Calculated properties

Within transition-state theory on rev-vdW-DF2//r2SCAN+rVV10, the reaction OH* + Si(nBu)(OH)3 → C4H11O3Si* + H2O (Si(nBu)(OH)3 = butyltrihydroxysilane) on methyl-terminated amorphous SiO₂ with residual OH (2.8 Si-CH₃ and 1.4 OH per nm²), a model of SiOCH (supercell area 1.45 nm², p_gas = 10 Pa) (remark: this method missed its lab check on sticking probabilities; one patch of a glass that a learned potential made; the slab may have a lower form; with estimated vibrations) is found to have a log10 of the site-normalized net reaction rate in s⁻¹ at 150 °C, with competing channels neglected of -8.0, a log10 of the site-normalized net reaction rate in s⁻¹ at 250 °C, with competing channels neglected of -7.1, a log10 of the site-normalized net reaction rate in s⁻¹ at 350 °C, with competing channels neglected of -6.5 and a log10 of the site-normalized net reaction rate in s⁻¹ at 450 °C, with competing channels neglected of -6.0.

the gas-phase reaction MoI3 + SiH4 → MoHI2 + SiH3I was studied in PBE0-D3(BJ) (remark: not checked against measurements), where its reaction enthalpy at 298 K equals 88.5 kJ/mol and its entropy of reaction, ΔS_rxn (T = 298 K, P = 1 bar) equals 40 J/(mol K).

Within r²SCAN, H_O (one H on an O site) in amorphous In-Ga-Zn oxide with In:Ga:Zn = 4:1:1 (-1 charge state, H–Zn and H–In bond lengths 1.64 and 1.95 Å, shortest H···O distance 2.35 Å) (remark: a learned potential made the glass; this method's wavenumbers just missed their lab check) is found to have a largest harmonic wavenumber of the hydrogen vibrations of 1676 cm-1 and a q_Bader(H) of -0.49 e.

Within r²SCAN, self-trapped holes (a peroxide at charge +2) in amorphous In-Zn oxide (In:Zn = 5:1) (on atoms within a few Å of an O site at the top of the valence band, originally bonded to Zn at 1.90 Å, In at 2.09 Å, In at 2.22 Å, Fermi level at the conduction band minimum, against the perfect film) (remark: a learned potential made the glass; not checked against measurements, and a related check on crystals missed; one site in one model) is found to have an energy of formation for charge state +2 of 1.45 eV.

Within r2SCAN + Landauer transport, the (1 2 1) APB (R = 1/2[1 1̄ 1]) in CsCl-type NiAl (remark: this method missed its lab check on pure metals' clean boundaries) is found to have a specific resistance of 0.190 fΩ m², a ⟨R⟩, average electron reflection probability of 16.6 % and a conductance per area from the Landauer formula of 0.8723 ×10¹⁵ S/m².

An O atom (bonded to 1 In and 2 Ga at 1.83 to 2.11 Å) in a-InGaZnO₄ at a low density of 4.75 g/cm³ (pristine, quenched model 7) was studied in HSE06 on r2SCAN geometries (remark: such values missed their lab check; a learned potential made the glass), where its ¹⁷O C_Q equals 6.01 MHz.

W in an interstitial position in 4H-silicon carbide was studied in r2SCAN with HSE06 band edges (remark: a lower state may be missing; spin-orbit coupling matters here, and is left out; less sure for a partly filled d or f shell; an unsure finite-size correction; the host's gap may be too narrow), where its E(3+/2+) - E_VBM equals 0.71 eV and its E_CBM - E(3+/2+) equals 2.43 eV.

Within ωB97M-V/SMD//B3LYP-D4, Si–O bond cleavage in Si(OH)₃-OSi(OH)F₂ (a cluster model of SiO₂) by HF in aqueous solution (explicit solvation by 3 further H2O, 1 mol dm⁻³ etchant, by an associative mechanism) (remark: this method missed its lab check) is found to have a Gibbs free energy of association of the separated reactants into the reactant complex at 25 °C of 9.5 kJ/mol, a relative Gibbs free energy of TS1 (Si-F bond forming and 2 H transfers, 25 °C, separated reactants set to zero) of 37.0 kJ/mol, a G(adduct intermediate) − G(separated reactants) at 25 °C of 24.4 kJ/mol, a relative Gibbs energy of TS2 (Si-O cleavage and H transfer, 25 °C, separated reactants = 0) of 32.7 kJ/mol and a free energy of the product complex with respect to the isolated reactants at 25 °C of 0.8 kJ/mol.